Computed values

r²SCAN + spin-orbit coupling gives free carriers (electrons) in Ag₂MgO₄ (I4₁/a) (remark: The undoped crystal's own electrons and holes change the coefficient by 10 μV/K or more up to 10¹⁸ per cm³ at 900 K, and the second set's often at heavier doping and lower temperature too. Those values hang on the gap, and on giving electrons and holes the same relaxation time. r2SCAN usually makes a gap too narrow) a thermopower S with 1e+18 carriers/cm³ at 900 K of -709 μV/K, a thermopower S with 1e+19 carriers/cm³ at 900 K of -542 μV/K, a thermopower S with 1e+20 carriers/cm³ at 900 K of -346 μV/K and a thermopower S with 1e+21 carriers/cm³ at 900 K of -165 μV/K.